DFT results

[r2SCAN] orthorhombic platinum rhodium germanide (Pt2RhGe) in Fmmm, #69: mean Bader charge on platinum atoms = -0.39 e, mean Bader charge on rhodium atoms = -0.03 e, mean Bader charge on germanium atoms = 0.81 e
[r2SCAN] CaAu11Si in C2/m: average interband ε₂ between 800 and 2500 nm = 48
[r2SCAN] TaVRuGa in F-43m: plasma frequency ωp = 1.33 eV, Fermi velocity vF (rms) = 3.05 ×10⁵ m/s, ρλ = 87.8 ×10⁻¹⁶ Ω m², charge-current spin polarization Pj = 2 %
[r2SCAN+rVV10] Rb3NaU3S8 in R-3m: valence-band effective DOS at 300 K = 6.3e+20 cm^-3, energy offset ΔE to the next same-spin valence band = 0.00 eV, magnitude of the VBM offset between spin channels = 1.45 eV